C26H36Br2N4O6 in P-1 by r2SCAN meta-GGA → r2SCAN gap without the coupling 3.28 eV
RbY3F10 in P6_3mc by r2SCAN meta-GGA → r2SCAN gap without the coupling 8.02 eV